Calculated properties

formula, symmetry, system, functional, remark, result
titanium arsenide, "P63/mmc, hexagonal", structure optimized with r2SCAN, PBEsol + Boltzmann transport with a constant relaxation time, the same calculation in r2SCAN missed its lab check on Hall coefficients for a constant mean free path, ordinary weak-field Hall coefficient at 295 K (negative if electron-like) (field along a) -1.15 ×10⁻¹⁰ m³/C; ordinary weak-field Hall coefficient at 295 K (negative if electron-like) (field along c) -2.92 ×10⁻¹⁰ m³/C; ordinary weak-field Hall coefficient at 295 K (negative if electron-like) (averaged over directions) -1.74 ×10⁻¹⁰ m³/C
CaPdSn2, "Cmcm, orthorhombic", "r2SCAN cell and atomic positions, with b > c > a", HSE06 + Boltzmann transport with a constant relaxation time, the same calculation in r2SCAN missed its lab check on Hall coefficients for a constant mean free path; a component's sign depends on the scattering that is assumed, ordinary weak-field Hall coefficient at 295 K (negative if electron-like) (field along a) 1.78 ×10⁻¹⁰ m³/C; ordinary weak-field Hall coefficient at 295 K (negative if electron-like) (field along b) 3.77 ×10⁻¹⁰ m³/C; ordinary weak-field Hall coefficient at 295 K (negative if electron-like) (field along c) 4.53 ×10⁻¹⁰ m³/C; ordinary weak-field Hall coefficient at 295 K (negative if electron-like) (averaged over directions) 3.36 ×10⁻¹⁰ m³/C
KNb4O5F, "P4/mmm, tetragonal", structure optimized with r2SCAN, r²SCAN with spin–orbit coupling + Boltzmann transport with a constant relaxation time, the same calculation in r2SCAN missed its lab check on Hall coefficients for a constant mean free path; a component's sign depends on the scattering that is assumed; so anisotropic that a polycrystal's value can lie far from the mean, ordinary weak-field Hall coefficient at 295 K (negative if electron-like) (field along a) -8.90 ×10⁻¹⁰ m³/C; ordinary weak-field Hall coefficient at 295 K (negative if electron-like) (field along c) 4.49 ×10⁻¹⁰ m³/C; ordinary weak-field Hall coefficient at 295 K (negative if electron-like) (averaged over directions) -4.44 ×10⁻¹⁰ m³/C
La2Rh3Si5, Ibam, "r2SCAN structure, axes c < a < b", HSE06 + Boltzmann transport with a constant mean free path, the same calculation in r2SCAN missed its lab check, ordinary weak-field Hall coefficient at 295 K (negative if electron-like) (field along a) -2.37 ×10⁻¹⁰ m³/C; ordinary weak-field Hall coefficient at 295 K (negative if electron-like) (field along b) -5.62 ×10⁻¹⁰ m³/C; ordinary weak-field Hall coefficient at 295 K (negative if electron-like) (field along c) -4.36 ×10⁻¹⁰ m³/C; ordinary weak-field Hall coefficient at 295 K (negative if electron-like) (averaged over directions) -4.12 ×10⁻¹⁰ m³/C
ScAu2, "I4/mmm, tetragonal", structure optimized with r2SCAN, LAK + Boltzmann transport with a constant mean free path, the same calculation in r2SCAN missed its lab check; the mean Hall coefficient's sign depends on the scattering that is assumed, ordinary weak-field Hall coefficient at 295 K (negative if electron-like) (field along a) -1.28 ×10⁻¹⁰ m³/C; ordinary weak-field Hall coefficient at 295 K (negative if electron-like) (field along c) 3.18 ×10⁻¹⁰ m³/C; ordinary weak-field Hall coefficient at 295 K (negative if electron-like) (averaged over directions) 0.207 ×10⁻¹⁰ m³/C
Sr2Cu2O5, "Pbam, orthorhombic", "geometry optimized at the r²SCAN level, axis convention c < a < b", r²SCAN + Boltzmann transport with a constant mean free path, "this method missed its lab check; it has a gap, or nearly one, in some functional, so may be no metal; the mean Hall coefficient's sign depends on the scattering that is assumed; the bands' parts of the mean Hall coefficient nearly cancel, so unequal scattering could change even its sign; so anisotropic that a polycrystal's value can lie far from the mean", ordinary weak-field Hall coefficient at 295 K (negative if electron-like) (field along a) -10.7 ×10⁻¹⁰ m³/C; ordinary weak-field Hall coefficient at 295 K (negative if electron-like) (field along b) -5.63 ×10⁻¹⁰ m³/C; ordinary weak-field Hall coefficient at 295 K (negative if electron-like) (field along c) 48.0 ×10⁻¹⁰ m³/C; ordinary weak-field Hall coefficient at 295 K (negative if electron-like) (averaged over directions) 10.6 ×10⁻¹⁰ m³/C
Ca3Al2Ge2, "Immm, orthorhombic", "r²SCAN geometry, a < b < c setting", HSE06 + Boltzmann transport with a constant mean free path, the same calculation in r2SCAN missed its lab check; a component's sign depends on the scattering that is assumed; so anisotropic that a polycrystal's value can lie far from the mean, ordinary weak-field Hall coefficient at 295 K (negative if electron-like) (field along a) 2.10 ×10⁻¹⁰ m³/C; ordinary weak-field Hall coefficient at 295 K (negative if electron-like) (field along b) 0.313 ×10⁻¹⁰ m³/C; ordinary weak-field Hall coefficient at 295 K (negative if electron-like) (field along c) 4.30 ×10⁻¹⁰ m³/C; ordinary weak-field Hall coefficient at 295 K (negative if electron-like) (averaged over directions) 2.24 ×10⁻¹⁰ m³/C
CaF2-type platinum dialuminide, -, structure optimized with r2SCAN, HSE06 + Boltzmann transport with a constant relaxation time, the same calculation in r2SCAN missed its lab check on Hall coefficients for a constant mean free path, ordinary weak-field Hall coefficient at 295 K (negative if electron-like) 0.984 ×10⁻¹⁰ m³/C
half-Heusler NiZnSb, -, structure optimized with r2SCAN, LAK + Boltzmann transport with a constant mean free path, the same calculation in r2SCAN missed its lab check, ordinary weak-field Hall coefficient at 295 K (negative if electron-like) 1.96 ×10⁻¹⁰ m³/C
MoAl4, "Cm, monoclinic", "geometry optimized at the r²SCAN level, axis convention c < a < b", r²SCAN + Boltzmann transport with a constant mean free path, this method missed its lab check; the mean Hall coefficient's sign depends on the scattering that is assumed; so anisotropic that a polycrystal's value can lie far from the mean, ordinary weak-field Hall coefficient at 295 K (negative if electron-like) (averaged over directions) 5.54 ×10⁻¹⁰ m³/C
CaAu5, F-43m, r2SCAN structure, HSE06 + Boltzmann transport with a constant relaxation time, the same calculation in r2SCAN missed its lab check on Hall coefficients for a constant mean free path, ordinary weak-field Hall coefficient at 295 K (negative if electron-like) -5.22 ×10⁻¹⁰ m³/C
YPd5Al2, "I4/mmm, tetragonal", structure optimized with r2SCAN, PBEsol + Boltzmann transport with a constant relaxation time, the same calculation in r2SCAN missed its lab check on Hall coefficients for a constant mean free path; the mean Hall coefficient's sign depends on the scattering that is assumed; so anisotropic that a polycrystal's value can lie far from the mean, ordinary weak-field Hall coefficient at 295 K (negative if electron-like) (field along a) -5.37 ×10⁻¹⁰ m³/C; ordinary weak-field Hall coefficient at 295 K (negative if electron-like) (field along c) 0.952 ×10⁻¹⁰ m³/C; ordinary weak-field Hall coefficient at 295 K (negative if electron-like) (averaged over directions) -3.26 ×10⁻¹⁰ m³/C
La3Ni4Si4, Immm, "r2SCAN structure, axes a < b < c", r²SCAN with spin–orbit coupling + Boltzmann transport with a constant relaxation time, the same calculation in r2SCAN missed its lab check on Hall coefficients for a constant mean free path; a component's sign depends on the scattering that is assumed, ordinary weak-field Hall coefficient at 295 K (negative if electron-like) (field along a) 1.87 ×10⁻¹⁰ m³/C; ordinary weak-field Hall coefficient at 295 K (negative if electron-like) (field along b) 4.70 ×10⁻¹⁰ m³/C; ordinary weak-field Hall coefficient at 295 K (negative if electron-like) (field along c) -1.38 ×10⁻¹⁰ m³/C; ordinary weak-field Hall coefficient at 295 K (negative if electron-like) (averaged over directions) 1.73 ×10⁻¹⁰ m³/C
InTaSe2, "P-6m2, hexagonal", structure optimized with r2SCAN, r²SCAN with spin–orbit coupling + Boltzmann transport with a constant relaxation time, the same calculation in r2SCAN missed its lab check on Hall coefficients for a constant mean free path; the lattice has imaginary phonons at 295 K in one or more functionals; a component's sign depends on the scattering that is assumed, ordinary weak-field Hall coefficient at 295 K (negative if electron-like) (field along a) 3.48 ×10⁻¹⁰ m³/C; ordinary weak-field Hall coefficient at 295 K (negative if electron-like) (field along c) -2.38 ×10⁻¹⁰ m³/C; ordinary weak-field Hall coefficient at 295 K (negative if electron-like) (averaged over directions) 1.52 ×10⁻¹⁰ m³/C
TiP-type hafnium phosphide, -, structure optimized with r2SCAN, HSE06 + Boltzmann transport with a constant relaxation time, the same calculation in r2SCAN missed its lab check on Hall coefficients for a constant mean free path, ordinary weak-field Hall coefficient at 295 K (negative if electron-like) (field along a) -20.1 ×10⁻¹⁰ m³/C; ordinary weak-field Hall coefficient at 295 K (negative if electron-like) (field along c) -7.81 ×10⁻¹⁰ m³/C; ordinary weak-field Hall coefficient at 295 K (negative if electron-like) (averaged over directions) -16.0 ×10⁻¹⁰ m³/C
Ba3Cd2As4, C2/m, "r2SCAN structure, axes b < c < a", r²SCAN with spin–orbit coupling + Boltzmann transport with a constant relaxation time, "the same calculation in r2SCAN missed its lab check on Hall coefficients for a constant mean free path; without dispersion, so weakly bound layers or chains may lie too far apart; its Fermi surface is small, so slight doping could change this greatly; it has a gap, or nearly one, in some functional, so may be no metal; a component's sign depends on the scattering that is assumed; so anisotropic that a polycrystal's value can lie far from the mean", ordinary weak-field Hall coefficient at 295 K (negative if electron-like) (averaged over directions) 154 ×10⁻¹⁰ m³/C